At the HSE06 ΔSCF on r²SCAN+rVV10 geometries level, a surface Hf atom (bonded to 6 O, and to O of the adsorbate; 1.8 Å below the adsorbate-free surface's top heavy atom; one of 2 alike) beside reacted tBuCOOH (split into C5H9O2 (on Hf) and H (on O)) on hydroxylated monoclinic HfO2 (-111) facet with 2.3 terminal OH and 2.3 μ-OH groups per nm² (θ = 0.76 nm⁻²) (remark: its lab check passed, but had no case like this; other products may be lower; less sure for a transition metal in a compound) shows a Hf 4f7/2 core-level shift with respect to the substrate line of 0.12 eV.
According to PBEsol ΔSCF on r²SCAN+rVV10 geometries, a Hf atom (in C8H21HfO4; bonded to 4 O, and to 2 O of the surface) of reacted Hf(OEt)4 (turned into C8H21HfO4 (with H from the slab, on O)) on low-cristobalite SiO2 (101) facet terminated by single silanols at 4.9/nm² (θ = 0.61 nm⁻²) (remark: not checked against measurements; other products may be lower; less sure for a transition metal in a compound) has a core-level Hf 4f7/2 binding-energy shift (relative to Hf bonded to 4 O in gaseous Hf(OEt)4) of -0.01 eV.